crystal & symmetry & theory & maximum local spin moment [Bohr magnetons] \\
\hline
SrMgCuF8 & Cm & LDA+U & 0.653 \\